First-principles data

MoFe2B4 (space group Immm), (001) surface, 18.8 Å film by DFT-LDA → density of electronic states g(E) within roughly 0.2 eV on either side of the Fermi level 0.569 states/eV per atom, spin polarization near EF -51.80 %, highest spin magnetic moment among all atomic sites 1.550 μ_B
Cu2NiSn (space group Cmcm) by RPBE → density of electronic states g(E) within roughly 0.2 eV on either side of the Fermi level 0.464 states/eV per atom
(010)-oriented Ti₂HfCN₂ surface (space group Imm2), 4.3 Å film by RPBE → density of electronic states g(E) within roughly 0.2 eV on either side of the Fermi level 0.442 states/eV per atom
WAlN2 (space group P3m1) by rSCAN → density of electronic states g(E) within roughly 0.2 eV on either side of the Fermi level 0.644 states/eV per atom, Fermi velocity averaged over the Fermi surface 2.450 10⁵ m/s
(001)-oriented CuAu₂ surface (space group C2/c), 4.6 Å film by DFT-LDA → density of electronic states g(E) within roughly 0.2 eV on either side of the Fermi level 0.301 states/eV per atom
(100)-oriented BaFe₂S₄ surface (space group I4/m), 3.6 Å film by DFT-LDA (remark: doubtful) → density of electronic states g(E) within roughly 0.2 eV on either side of the Fermi level 1.326 states/eV per atom
(110)-oriented PdNiGeSi surface (space group Pmm2), 7.0 Å film by r2SCAN meta-GGA → density of electronic states g(E) within roughly 0.2 eV on either side of the Fermi level 0.343 states/eV per atom
L10 PdPt (space group P4/mmm), (110) surface, 17.5 Å film by DFT (PBEsol) → density of electronic states g(E) within roughly 0.2 eV on either side of the Fermi level 1.838 states/eV per atom
(100)-oriented CrFeAs surface (space group P4/nmm), 3.6 Å film by DFT (PBEsol) → density of electronic states g(E) within roughly 0.2 eV on either side of the Fermi level 0.727 states/eV per atom, spin polarization near EF -8.60 %, highest spin magnetic moment among all atomic sites 2.345 μ_B
TaNbC2 (space group P-6m2), (11-20) surface, 9.0 Å film by DFT-LDA → density of electronic states g(E) within roughly 0.2 eV on either side of the Fermi level 0.567 states/eV per atom
HgIn2, (100) film, about 9 Å thick, with Ag for the outermost Hg by vdW-DF-cx (remark: doubtful) → density of electronic states g(E) within roughly 0.2 eV on either side of the Fermi level 0.475 states/eV per atom
(001)-oriented MoAl₁₂ surface (space group Im3̄), 11.3 Å film by DFT (PBEsol) (remark: doubtful) → density of electronic states g(E) within roughly 0.2 eV on either side of the Fermi level 0.451 states/eV per atom